First-principles data

C (Fd-3m), As on C's site next to interstitial C, charge +2, spin 1/2, about Cs symmetry | HSE | total arsenic spin population: 0.02 electrons | total carbon spin population: 0.98 electrons
4H-silicon carbide (P63mc), Sc_Si–As_Si, 4H, charge state +1, S = 1/2, hexagonal and quasi-cubic Si sites, approximately Cs symmetry | r2SCAN on HSE06 geometries | total arsenic spin population: 0.00 electrons | total carbon spin population: 0.87 electrons | total scandium spin population: 0.10 electrons | total silicon spin population: 0.03 electrons
rutile GeO2 (P42/mnm), As on Ge's site next to a vacancy of Ge, charge -2, spin 1/2, about C1 symmetry | PBEsol on HSE06 geometries | total arsenic spin population: 0.00 electrons | total germanium spin population: -0.02 electrons | total oxygen spin population: 1.02 electrons
zinc-blende GaAs (F-43m), Ga on As's site next to S on As's site, charge +1, spin 1, about Cs symmetry | PBEsol on HSE06 geometries (remark: the ground state is unsure) | total arsenic spin population: 0.94 electrons | total gallium spin population: 1.06 electrons | total sulfur spin population: 0.01 electrons